Simulation summary

* MoSn15Ge8Si7Sb in P1: r2SCAN meta-GGA site magnetic moment (max.) 2.04 μB, magnetisation μ_0M 0.00 T, absolute value of the spin polarization at E_F 0.00 %, energy advantage of parallel spin alignment over the best alternative arrangement -9.6 meV per magnetic atom
* BiK3Te3 in P213, (201) surface plane: r2SCAN+rVV10 surface energy γ 0.36 J/m²
* Bi4Br21Sb3 in R3: r2SCAN+rVV10 calculated energy band gap 1.92 eV
* ordered TlIn0.75Al0.25S2 in P63/mmc: HSE06 hybrid DFT calculated energy band gap 0.85 eV
* AuGaO2 in P63/mmc: HSE06 hybrid DFT calculated energy band gap 1.05 eV
* CuLi5O9Si3 in P21: r2SCAN meta-GGA heat of formation -2.53 eV per atom
* Pt2Te3 in R-3: r2SCAN meta-GGA shear modulus G 21 GPa, Young's modulus (Y) 55 GPa
* NbO9RbW2 in Cmm2: r2SCAN meta-GGA magnetization M 0.00 μB per atom
* O4Sr2Ta in I4/mmm, (001) surface plane: r2SCAN meta-GGA r²SCAN adsorption energy E_ads of molecularly adsorbed H2 -0.06 eV
* CsSc4N2Te3 in P4/mmm: r2SCAN meta-GGA D_calc 4.87 g/cc, E_hull (compound itself excluded from the hull) 263 meV per atom, E_coh 4.78 eV per atom, DOS at the Fermi level 0.31 per eV per atom
* C3Hg4Ti4 in P-3m1, no spin: r2SCAN meta-GGA volume per atom 15.1 Å³/atom
* Co3Sc2Si4 in Cmce: r2SCAN meta-GGA ΔE for the lowest-energy site swap of two unlike atoms 1.69 eV
* Ba2C3Sc6Te6 in P-31m: r2SCAN meta-GGA bulk modulus B 68 GPa
* C2N3Ti8 in C2/m: r2SCAN meta-GGA degree of elongation of the equilibrium particle shape 1.03, flatness of the equilibrium crystal shape 1.05, proportion of the equilibrium particle surface occupied by the dominant facet type 59 %, mean surface energy of the equilibrium morphology 1.99 J/m², 5 nm particle formation energy -1.112 eV per atom, sphericity (Wulff construction) 0.83
* Ta2WC3 in Pnma: r2SCAN meta-GGA bulk modulus B 354 GPa
* ordered In0.25Al0.75Sb in Pmn21, (010) surface plane: r2SCAN+rVV10 surface energy γ 0.61 J/m²